Simulation summary

We ran r2SCAN on the (100) facet of orthorhombic CdZn$_{4}$O$_{5}$ (Cmc2$_{1}$) and found that its specific surface energy is 1.08 J m⁻².